First-principles data

Crystal; System; Theory; Remark; Shortest bond from adsorbate Zr to surface W [Å]
ZrCp(NMe2)3 adsorbed on bare W(110); coverage 0.88 per nm², intact; rev-vdW-DF2; partly dissociated, with a bond stretched by over 18%; 2.96